{"compound": "Cu2AlInF8", "space_group": "Immm", "method": "BLYP", "remark": "doubtful: the cell and its end members may not have kept one structure", "energy relative to the composition-weighted average of CuInF4 and CuAlF4 in their Cmmm forms [meV/atom]": 7.528}